{"compound": "thermal ALD cycle [RuCl₂(CO)₃]2/purge/O₂/purge/H₂/purge for Ru growth on Ru(0001)", "system": "doses: 10 Pa for 2 s then 100 Pa for 10 s then 100 Pa for 10 s, with 5 s purges", "method": "a mean-field microkinetic model on RPBE//rev-vdW-DF2 (worse than guessing on published processes)", "remark": "this model missed its lab check; the model has no sink for the precursor's carbon, so any that stays limits growth; unlimited, CVD-like growth from an endless supply of gas", "net Ru atom uptake per ALD cycle at 400 °C [atoms/nm²]": 2.5}